Calculated properties

When holes in BiMgO2F (P4mm) is calculated with r2SCAN + spin-orbit coupling, the Seebeck coefficient α for a doping density of 1e+18/cm³ at 900 K is 874 uV/K, the Seebeck coefficient α for a doping density of 1e+19/cm³ at 900 K is 676 uV/K, the Seebeck coefficient α for a doping density of 1e+20/cm³ at 900 K is 478 uV/K and the Seebeck coefficient α for a doping density of 1e+21/cm³ at 900 K is 282 uV/K.

We ran HSE06 + spin-orbit coupling on mobile holes (h⁺) in B2 AgF and found that its Seebeck coefficient α for a doping density of 1e+18/cm³ at 900 K is 700 uV/K, its Seebeck coefficient α for a doping density of 1e+19/cm³ at 900 K is 701 uV/K, its Seebeck coefficient α for a doping density of 1e+20/cm³ at 900 K is 506 uV/K and its Seebeck coefficient α for a doping density of 1e+21/cm³ at 900 K is 311 uV/K.

When mobile holes (h⁺) in Zn2InO6P (C2/c) is calculated with HSE06 + spin-orbit coupling, the Seebeck coefficient α for a doping density of 1e+18/cm³ at 900 K is 830 uV/K, the Seebeck coefficient α for a doping density of 1e+19/cm³ at 900 K is 631 uV/K, the Seebeck coefficient α for a doping density of 1e+20/cm³ at 900 K is 433 uV/K and the Seebeck coefficient α for a doping density of 1e+21/cm³ at 900 K is 237 uV/K.

We ran r2SCAN + spin-orbit coupling on mobile holes (h⁺) in Pd2BaSe4 (P2_1/m) (remark: The undoped crystal's own electrons and holes change the coefficient by 10 μV/K or more up to 10¹⁸ per cm³ at 600 K and up to 10¹⁹ at 900 K, and the second set's often at heavier doping and lower temperature too. Those values, of which some even have their sign reversed, hang on the gap, and on giving electrons and holes the same relaxation time. r2SCAN usually makes a gap too narrow. HSE06 gives these bands a gap of 1.09 eV) and found that its Seebeck coefficient α for a doping density of 1e+18/cm³ at 900 K is -199 uV/K, its Seebeck coefficient α for a doping density of 1e+19/cm³ at 900 K is 246 uV/K, its Seebeck coefficient α for a doping density of 1e+20/cm³ at 900 K is 354 uV/K and its Seebeck coefficient α for a doping density of 1e+21/cm³ at 900 K is 174 uV/K.